Simulation summary

amorphous InGaZnO4, O atom (bonded to 1 Ga and 3 Zn; 3.91 Å from the defect) at an O vacancy (charge +2; the missing O was bonded to 2 In and 2 Zn; nearest metals Zn at 2.1 Å, In at 2.3 Å, In at 2.4 Å, Zn at 2.6 Å and Ga at 3.2 Å); DFT (r2SCAN) (remark: not checked against measurements; a learned potential made the glass; without the cell's charged background, about 0.2 eV higher per unit of positive charge; with the core hole its sign may differ); O 1s binding energy shift in the initial-state approximation, relative to the O mean in the pristine film: 0.50 eV; initial-state O 1s core-level shift (CLS) from the same atom's binding energy in the pristine structure: 0.16 eV
cubic TaC (Fm-3m), Cu diffusing by the vacancy mechanism, substituting for C, as a complex with a vacant C site; HSE06 on r2SCAN geometries (remark: not checked against measurements; a hybrid on so coarse a k-mesh is unreliable in a metal; activation energies built on it missed their lab check); migration energy for three-dimensional diffusion: 2.90 eV
hexagonal ZnO (P6_3mc), Be substituting for Zn at an IDB*-type inversion domain boundary on (10-10), charge state 0; HSE06 on r2SCAN geometries (remark: not checked against measurements); segregation energy at the site closest to the fault plane (negative = bound): -0.061 eV; segregation energy at the lowest-energy site near the fault (negative = bound): -0.093 eV
aq. HO2⁻ oxidation of SiH2(OH)-SiH(SiH3)2 (Si-Si bond, Si cluster model), 3 additional explicit water molecules, 1 M etchant, stepwise oxidation; ωB97M-V/C-PCM//B3LYP-D4 (remark: this method missed its lab check); free energy of the pre-reaction complex with respect to the isolated reactants at 25 °C: -13.9 kJ/mol; G(TS1) − G(separated reactants) for Si–O formation at 25 °C: 13.5 kJ/mol; relative Gibbs energy of the intermediate adduct (25 °C, separated reactants taken as zero): -12.6 kJ/mol; relative Gibbs energy of TS2 at 25 °C (forming Si-O, breaking Si-Si and O-O, transferring H, separated reactants = 0): -1.8 kJ/mol; Gibbs energy ΔG of the post-reactive complex relative to the reactants at infinite separation (25 °C): -526.8 kJ/mol
bare monoclinic HfO2(001) substrate, ordered monolayer of the alcohol C18H38O (R-OH → RO* + H*, R = octadecyl, H* on a surface anion), Γ = 3.79 molecules nm⁻², 1/cell; rev-vdW-DF2 (remark: this kind of calculation missed its lab check; such changes were mostly too negative); coating-induced work function change Δφ from the vacuum level shift under flat-band conditions: -1.36 eV
hydroxylated (0001) face of α-phase Al2O3 carrying 15.3 × 10¹⁴ bridging OH/cm², etch step *Al + *OH + HBr(g) → *Al-Br + H2O(g) (HBr turning OH into H2O), 1.37 nm² supercell; ωB97M-V//r2SCAN+rVV10 (remark: not checked against measurements); reaction energy ΔE = E(separated products) − E(separated reactants): 0.31 eV; reaction energy from the separated reactants to the separated products, at the best site found: 0.31 eV
Si2H6_ads + I_ads → SiH3SiH2_ads + HI_ads on the Si termination of hexagonal MoSi2(10-11); r2SCAN+rVV10//rev-vdW-DF2 (remark: the same calculation in rev-vdW-DF2 missed its lab check; the surface itself rearranges); transition-state energy relative to the separately adsorbed reactants: 1.49 eV
gas-phase dissociation SiH2Me⁻ → SiHMe + H⁻; ωB97M-V//ωB97X-D3(BJ) (remark: not checked against measurements); D(0 K): 3.16 eV
NH2(ad) on an Ir(111) slab preloaded with 1.2 C5H4Et groups per nm², supercell area of 1.61 nm²; rev-vdW-DF2; net Bader charge of the adsorbate: -0.23 e; ΔΦ_ads: -0.24 eV; top harmonic vibrational frequency of the adsorbed species: 3425 cm⁻¹
amorphous SiO2 with 4.1 OH/nm², bis(cyclopentadienyl)dimethylhafnium adsorbed, 10 Pa gas pressure, 1.45 nm² cell; transition-state theory on ωB97M-V//r2SCAN+rVV10 (remark: not checked against measurements; one patch of a glass that a learned potential made; the slab has a lower form); log10 of the equilibrium fractional coverage by the intact molecule at 250 °C, ignoring reactions: -2.7
an N dangling bond (backed by two Si) near the interface of SiO2 on Si3N4, 5.1 Å into the amorphous Si3N4 from interface 1; DFT (r2SCAN) (remark: one site in one model; the glass itself may hold the carrier; the same calculation in HSE06 missed its lab check); thermodynamic charge-state transition energy (0/-1) measured from the valence band top of amorphous Si3N4: 0.74 eV; thermodynamic charge-state transition energy (-1/-3) measured from the valence band top of amorphous Si3N4: 3.27 eV
amorphous gallium zinc oxide with an atomic Ga:Zn ratio of 2:1, O atom (bonded to 2 Ga and 1 Zn; 3.80 Å from the defect) at an O vacancy (charge 0; the missing O was bonded to 1 Ga and 2 Zn; nearest metals Zn at 1.3 Å, Ga at 1.8 Å, Zn at 2.8 Å, Ga at 3.0 Å and Zn at 3.1 Å); HSE06 on r2SCAN geometries (remark: such values missed their lab check; a learned potential made the glass; includes a lasting rearrangement of the glass); ¹⁷O quadrupole coupling C_Q (eQV_zz/h): 4.86 MHz
pristine Ru(0001), (cyclopentadienyl)tris(dimethylamido)hafnium adsorbed on a full inhibitor layer of hexanethiol (bound by HexSH → C6H13S* + ½ H2; 5.7 per nm²), less one molecule per cell,, surface cell area 1.57 nm²; rev-vdW-DF2//r2SCAN+rVV10 (remark: not checked against measurements); adsorption energy of the intact molecule, negative when bound: -0.65 eV
gas-phase dissociation nOctSH⁺ → CH3CH2CH2CH2CH2CH2CH2CH2 + SH⁺, parent molecule: 1-octanethiol; ωB97M-V//ωB97X-D3(BJ) (remark: not checked against measurements); D(0 K): 4.88 eV
Lu/Ta co-doped tetragonal ZrO2 (P42/nmc) with 3.12% Lu and 3.12% Ta on the cation sites, zero external stress, random alloy modelled by one Zr30LuTaO64 SQS; r2SCAN+rVV10; density: 6.356 g/cm3; effective frequency of the polar phonons: 192 cm⁻¹
2H-WSe2, Cu at an interstitial site (Cu(i)); DD-RSH-CAM (remark: this charge state isn't settled); Cu–Se nearest-neighbour bond length for charge -1: 2.52 Å